Simulation summary

| Crystal | Space group | Case | Functional | Remark | Result |
|---|---|---|---|---|---|
| Tl3PrY2Se6 | C2/m | - | r²SCAN+rVV10 | - | electron density-of-states effective mass 2.8 mₑ; effective density of states for electrons at T = 300 K 1.2e+20 cm⁻³; energy of the next conduction band above the lowest one 0.05 eV; hole effective mass 0.29 mₑ; hole density-of-states effective mass 0.30 mₑ; valence-band effective DOS at 300 K 4.2e+18 cm⁻³ |
| rhombohedral In₂AlCrO₆ | R3, no. 146 | - | HSE | - | largest magnitude of the magnetisation integrated over one Cr-centred atomic sphere 2.46 μB |
| YNiP2 | P4/nmm | - | r²SCAN | - | absorption cross section per unit volume of a small sphere in water from 400 to 700 nm 19 μm²/μm³; absorption cross section per unit volume of a small sphere in water from 700 to 1350 nm 5.6 μm²/μm³ |
| monoclinic LiPu₂F₈ | C2/m, no. 12 | - | r²SCAN | - | E_f -3.86 eV per atom |
| Ba3Mg7Ag4 | C2/m | - | r²SCAN | - | Drude plasma energy ħΩ_p 3.65 eV; rms band velocity at the Fermi level 4.51 ×10⁵ m/s; resistivity–mean free path product (ρλ) 18.5 ×10⁻¹⁶ Ω m²; smallest principal plasma frequency 2.67 eV; maximum plasma frequency 4.57 eV; best-axis ρλ 12.7 ×10⁻¹⁶ Ω m² |
| orthorhombic Zr₂NiC | Cmcm, no. 63 | - | r²SCAN | - | avg. Bader vol. (Zr) 13.3 Å³; avg. Bader vol. (Ni) 17.7 Å³; avg. Bader vol. (C) 15.5 Å³ |
| monoclinic Ac₂BiH₃ | C2/m, no. 12 | - | r²SCAN shifted to the HSE06 gap with spin–orbit coupling | - | refractive index along the b axis at 589 nm 3.12; n (λ = 589 nm, E at 4° to a) 3.24; index of refraction at 589 nm almost perpendicular to the ab-plane 4.17 |
| hexagonal Ti₂Zn₂GaAl | P6̄m2, no. 187 | - | r²SCAN | - | calculated E_gap 0.00 eV |
| monoclinic aluminium sulfide (Al₂S₃) | Cc, no. 9 | - | r²SCAN | - | electron effective mass along [101] 0.30 mₑ; electron effective mass along the b axis 0.54 mₑ; electron effective mass along [101̄] 0.63 mₑ |
| orthorhombic KZnPuS₃ | Cmcm, no. 63 | - | r²SCAN+rVV10 shifted to the HSE06 gap | - | long-wavelength refractive index 2.17; electronic contribution to the dielectric constant 4.70; 589 nm refractive index 2.28; birefringence in the long-wavelength limit 0.208; refractive-index anisotropy at 589 nm 0.305; direct-transition absorption onset at α = 1 × 10⁴ cm⁻¹ 2.79 eV |
| monoclinic K₅SbO₅ | C2, no. 5 | 121Sb Mössbauer spectrum | r²SCAN | - | δ_IS (Sb, rel. to InSb) 6.46 mm/s; electric quadrupole interaction parameter eQV_zz for antimony -2.53 mm/s; principal component of the electric field gradient at the antimony site 5.77 ×10²¹ V/m²; η_Q(Sb) 0.69 |
| monoclinic lanthanum tantalate (LaTaO₄) | P2/c, no. 13 | - | r²SCAN | - | ratio of bulk modulus to shear modulus 2.32; longitudinal wave speed c_L 5.47 km s⁻¹; shear wave velocity 2.86 km s⁻¹; average sound velocity 3.20 km s⁻¹; Debye temperature 397 K; amorphous limit of the lattice thermal conductivity 1.1 W/m·K |
| CuMg6ZnO8 | P4/mmm | - | HSE | - | calculated E_gap 0.95 eV |
| monoclinic CsNiVBr₆ | C2, no. 5 | - | r²SCAN+U+rVV10 | - | principal component of the electric field gradient at the cesium site -7.56 ×10²¹ V/m²; η_Q(Cs) 0.03; absolute value of the nuclear quadrupole coupling constant of cesium 0.627 MHz; highest ν_NQR(Cs) 0.134 MHz; principal component of the electric field gradient at the nickel site 0.82 ×10²¹ V/m²; η_Q(Ni) 0.29 |
| Sc5CoZn4 | P4/mmm | - | r²SCAN | metallic, and in good metals electrons carry most of the heat | ratio of bulk modulus to shear modulus 1.59; longitudinal wave speed c_L 5.56 km s⁻¹; shear wave velocity 3.25 km s⁻¹; average sound velocity 3.61 km s⁻¹; Debye temperature 410 K; amorphous limit of the lattice thermal conductivity 0.98 W/m·K |
| monoclinic Li₃La₂CeS₆ | C2/m, no. 12 | - | r²SCAN | - | energy offset ΔE to the next same-spin valence band 1.89 eV; ΔE to VB top of opposite spin 1.86 eV |
| NaCl-type lanthanum nitride | - | - | r²SCAN shifted to the HSE06 gap | - | α_dir(589 nm) 18 per μm; ideal PCE at 0.5 μm absorber thickness (direct transitions only) 23.2 % |
| tetragonal Sr₂MgPd₄Sn₃ | P4̄m2, no. 115 | - | r²SCAN | - | hyperbolic spectral bandwidth Δ(ħω) 0.00 eV; average imaginary part of the interband relative permittivity (800–2500 nm) 33 |
| monoclinic C₈H₇ClO₂ | P2₁/c, no. 14 | - | r²SCAN+rVV10 | - | average electron effective mass 4.30 mₑ |
| monoclinic CsCu₂GeF₈ | C2/m, no. 12 | - | HSE | - | calculated minimum direct energy gap 0.56 eV |
| monoclinic FeCoSn₂ | P2/m, no. 10 | - | r²SCAN | - | elastic tensor component C46 1.1 GPa |
| C3S2Cl4 | P21/c | - | r²SCAN with spin–orbit coupling | - | spin splitting ΔE_VB 0.00 meV; valence-band spin-splitting strength α_v 0.00 eV Å; spin splitting of the conduction band 0.00 meV; linear spin-splitting coefficient of the conduction band 0.00 eV Å |
| orthorhombic La₁₂ZnSi₅ | Immm, no. 71 | - | r²SCAN | - | V/N 30.1 Å³ per atom |
| hexagonal TiNb₂B₆ | P6/mmm, no. 191 | - | r²SCAN | - | ⟨q_Bader⟩(Ti) 1.51 e; ⟨q_Bader⟩(Nb) 1.42 e; ⟨q_Bader⟩(B) -0.73 e |
| trigonal RbMn₂PuBr₈ | P3̄, no. 147 | - | HSE | - | calculated minimum direct energy gap 3.20 eV |
| monoclinic K₂PuCl₆ | C2/m, no. 12 | - | r²SCAN+U | - | E_f -2.17 eV per atom |
| triclinic Zn₂MnSbO₆ | P1, no. 1 | - | r²SCAN+U | - | E_f -1.76 eV per atom |
| triclinic CuFe₂H₂As₂O₁₀ | P1̄, no. 2 | - | r²SCAN+U shifted to the HSE06 gap | - | n (λ = 589 nm, E at 18° to a) 1.89; real part of the refractive index at 589 nm with the electric field 8° off the b axis 1.97; principal refractive index at 589 nm (axis inclined 42° to c) 2.02 |
| hexagonal Ba₃MgPt₂O₉ | P6₃/mmc, no. 194 | - | r²SCAN | - | magnetic moment on the platinum atom 0.29 μB |
| monoclinic Cs₂PbCd₂Te₄ | C2/m, no. 12 | - | r²SCAN+rVV10 shifted to the HSE06 gap | - | calculated onset energy in excess of the band gap E_g 0.56 eV; direct-transition absorption onset at α = 10 × 10⁴ cm⁻¹ 3.01 eV; α_dir(589 nm) 0.00 per μm; ideal PCE at 0.5 μm absorber thickness (direct transitions only) 11.2 % |
| tetragonal Ni₂PdGa₂ | P4/mbm, no. 127 | - | r²SCAN | - | avg. Bader vol. (Ni) 12.0 Å³; avg. Bader vol. (Pd) 16.6 Å³; avg. Bader vol. (Ga) 11.8 Å³ |
| ZrTaAl4 | F-43m | - | r²SCAN | - | interband imaginary permittivity ε″ at 3 eV 18; interband imaginary permittivity ε″ at 5 eV 13 |